{"compound": "Al4Ag3AuSr2", "space_group": "C222, No. 21", "system": "aluminum-site tin (Sn_Al) (site 2 of 3), 1/12 substitution", "method": "vdW-DF-cx", "density of states within about 0.4 eV of the Fermi level [states/eV per atom]": 0.460}
{"compound": "Sc6Ga2N", "space_group": "Fm-3m", "system": "Hg substituting for Ga, 1 in 8", "method": "DFT-r2SCAN", "density of states within about 0.4 eV of the Fermi level [states/eV per atom]": 0.836}